{"formula": "Sr5Ga6O14", "sg": "P2_1/c, #14", "xc": "DFT-r2SCAN", "single-crystal elastic constant C44 [GPa]": 38.4, "single-crystal elastic constant C55 [GPa]": 18.4, "single-crystal elastic constant C66 [GPa]": 52.3, "single-crystal elastic constant C15 [GPa]": 4.7, "single-crystal elastic constant C25 [GPa]": 6.2, "single-crystal elastic constant C35 [GPa]": 15.3}
{"formula": "MnF3", "sg": "Pbam, #55", "xc": "r2SCAN+U", "average Bader charge of Mn [e]": 2.10, "average Bader charge of F [e]": -0.70}
{"formula": "ZrSb(PO4)3", "sg": "R3c, #161", "xc": "DFT-r2SCAN", "modulus of the antimony nuclear quadrupole coupling e²Qq/h [MHz]": 5.81, "position of the highest-frequency peak in the antimony NQR spectrum [MHz]": 1.74, "EFG tensor eigenvalue Vzz for P [×10²¹ V/m²]": -2.63, "phosphorus electric field gradient (EFG) asymmetry parameter": 0.62}
{"formula": "Ca3SbTe", "sg": "Cmce, #64", "xc": "r2SCAN+rVV10", "m*_DOS (electrons) [m0]": 1.1, "conduction band effective density of states Nc at 300 K [cm⁻³]": 2.9e+19, "CB1–CB2 separation [eV]": 0.00, "effective mass of holes [m0]": 0.87, "DOS effective mass m*_DOS (holes) [m0]": 0.83, "effective density of states in the valence band at 300 K [cm⁻³]": 1.9e+19}
{"formula": "La3In2", "sg": "Immm, #71", "xc": "DFT-r2SCAN", "ΔHf [eV/atom]": -0.55}
{"formula": "Sc2Rh6P", "sg": "Fm-3m, #225", "xc": "DFT-r2SCAN", "optical reflectivity R at 450 nm [%]": 50, "optical reflectivity R at 550 nm [%]": 61, "optical reflectivity R at 633 nm [%]": 60, "optical reflectivity R at 650 nm [%]": 60}
{"formula": "C6H18Cl4N2Pd", "sg": "P-1, #2", "xc": "r2SCAN+rVV10", "average electron effective mass [m0]": 2.30}
{"formula": "CaZr3Rh4", "sg": "R-3m, #166", "xc": "DFT-r2SCAN", "mean atoms-in-molecules (AIM) basin volume for Ca [Å3]": 12.1, "mean atoms-in-molecules (AIM) basin volume for Zr [Å3]": 13.8, "mean atoms-in-molecules (AIM) basin volume for Rh [Å3]": 23.2}
{"formula": "YSc2Rh", "sg": "Cmcm, #63", "xc": "DFT-r2SCAN", "mean Y spin magnetic moment including the spin polarization it induces [μ_B]": 0.31, "mean Sc spin magnetic moment including the spin polarization it induces [μ_B]": 0.31}
{"formula": "SrPt4ZnSb", "sg": "R-3, #148", "xc": "DFT-r2SCAN", "single-crystal elastic constant C11 [GPa]": 215, "single-crystal elastic constant C12 [GPa]": 128, "single-crystal elastic constant C13 [GPa]": 84.7, "single-crystal elastic constant C33 [GPa]": 299, "single-crystal elastic constant C44 [GPa]": 31.8, "single-crystal elastic constant C14 [GPa]": 5.8}
{"formula": "Pd5SiSb", "sg": "P4/mmm", "case": "121Sb Mössbauer spectrum", "xc": "DFT-r2SCAN", "Sb IS vs. InSb [mm/s]": 0.86, "signed quadrupole coupling constant (QCC) of Sb [mm/s]": -2.20, "EFG tensor eigenvalue Vzz for Sb [×10²¹ V/m²]": 5.01, "antimony electric field gradient (EFG) asymmetry parameter": 0.00}
{"formula": "La4SnTe3", "sg": "I4/mmm, #139", "xc": "r2SCAN+rVV10", "ΔHf [eV/atom]": -1.67}
{"formula": "TiMoC2", "sg": "R-3m", "xc": "DFT-r2SCAN", "average Bader charge of Ti [e]": 1.79, "average Bader charge of Mo [e]": 1.52, "average Bader charge of C [e]": -1.65}
{"formula": "Ba4ZnTiTa2O12", "sg": "I4_1/amd, #141", "xc": "DFT-r2SCAN", "EFG tensor eigenvalue Vzz for Ba [×10²¹ V/m²]": -3.07, "barium electric field gradient (EFG) asymmetry parameter": 0.24, "modulus of the barium nuclear quadrupole coupling e²Qq/h [MHz]": 17.5, "position of the highest-frequency peak in the barium NQR spectrum [MHz]": 8.83, "EFG tensor eigenvalue Vzz for Zn [×10²¹ V/m²]": 3.38, "zinc electric field gradient (EFG) asymmetry parameter": 0.00}
{"formula": "Ti4Mo3Ni", "sg": "Pmmm, #47", "xc": "DFT-r2SCAN", "ΔHf [eV/atom]": -0.14}
{"formula": "Pb2P3O10", "sg": "Cm", "xc": "DFT-r2SCAN", "Pb 6s orbital occupancy per atom": 1.8, "barycentre of the filled part of the Pb 6s band referenced to the Fermi energy [eV]": -4.89, "Pb 6p orbital occupancy per atom": 0.8, "barycentre of the filled part of the Pb 6p band referenced to the Fermi energy [eV]": -3.99, "P 3p orbital occupancy per atom": 1.1, "barycentre of the filled part of the P 3p band referenced to the Fermi energy [eV]": -5.58}